GeSe (P63/mmc), +2.4% biaxial strain in the (10-10) plane; DFT-LDA; density of electronic states g(E) within roughly 0.2 eV on either side of the Fermi level 0.252 states/eV per atom; Fermi-surface average of v_F 5.583 10⁵ m/s; strain energy 8.788 meV atom⁻¹; average of the two in-plane principal stresses (tension taken as positive) 2.732 GPa
LaAgPb (P63mc, no. 186); OFR2; density of electronic states g(E) within roughly 0.2 eV on either side of the Fermi level 0.187 states/eV per atom
BaYb2NiO5 (Immm, no. 71); PBEsol+SOC (remark: 4f moments left out); density of electronic states g(E) within roughly 0.2 eV on either side of the Fermi level 0.321 states/eV per atom; largest local spin magnetic moment μ_spin 1.141 μ_B; maximum absolute local orbital moment 0.105 μ_B
Nb5W4Co (P4/mmm, no. 123), (100)-plane biaxial strain: +3%; DFT (PBEsol) (remark: not the ground state; doubtful); density of electronic states g(E) within roughly 0.2 eV on either side of the Fermi level 0.778 states/eV per atom; strain energy 33.52 meV atom⁻¹; average of the two in-plane principal stresses (tension taken as positive) 10.65 GPa
NiCuAl (Imma), at 3 GPa; r2SCAN-L; density of electronic states g(E) within roughly 0.2 eV on either side of the Fermi level 0.503 states/eV per atom
MoIr3 (P63/mmc, no. 194); vdW-DF-cx (remark: doubtful); density of electronic states g(E) within roughly 0.2 eV on either side of the Fermi level 0.669 states/eV per atom
Sc2AgCu2 (I4/mmm, no. 139); r2SCAN+rVV10; density of electronic states g(E) within roughly 0.2 eV on either side of the Fermi level 0.514 states/eV per atom
HfIrNiSi2 (Cccm, no. 66); DFT (PBEsol); density of electronic states g(E) within roughly 0.2 eV on either side of the Fermi level 0.407 states/eV per atom
Sr4CaHg (P4/mmm, no. 123); r2SCAN meta-GGA; density of electronic states g(E) within roughly 0.2 eV on either side of the Fermi level 1.162 states/eV per atom; shear modulus (VRH average) 8.19 GPa; E_Hill 21.10 GPa; C11 30.30 GPa; C12 7.27 GPa; C13 12.88 GPa
Sc4RhNi2Ga (R-3m); vdW-DF3-opt2; density of electronic states g(E) within roughly 0.2 eV on either side of the Fermi level 0.643 states/eV per atom
CrMnPt6 (P4/mmm, no. 123); rMS-RPBEl; density of electronic states g(E) within roughly 0.2 eV on either side of the Fermi level 0.983 states/eV per atom; spin polarisation in the vicinity of the Fermi level 40.64 %; largest local spin magnetic moment μ_spin 3.965 μ_B
W6IrRh (Pm-3, no. 200); MGGAC; density of electronic states g(E) within roughly 0.2 eV on either side of the Fermi level 0.948 states/eV per atom
InBN2 (P-3m1); DFT-LDA; density of electronic states g(E) within roughly 0.2 eV on either side of the Fermi level 0.261 states/eV per atom
CrAu3 (Pm-3m, no. 221); DFT (PBEsol); density of electronic states g(E) within roughly 0.2 eV on either side of the Fermi level 0.484 states/eV per atom; Fermi-surface average of v_F 4.842 10⁵ m/s; spin polarisation in the vicinity of the Fermi level 3.59 %; shear modulus (VRH average) 25.80 GPa; E_Hill 73.40 GPa; C11 176.3 GPa
SrCrPO2 (P4/mmm), at 4 GPa; vdW-DF-cx; density of electronic states g(E) within roughly 0.2 eV on either side of the Fermi level 0.593 states/eV per atom
Ca2LaInSi (I4mm, no. 107), (001)-plane biaxial strain: -1.5%; DFT-LDA; density of electronic states g(E) within roughly 0.2 eV on either side of the Fermi level 1.040 states/eV per atom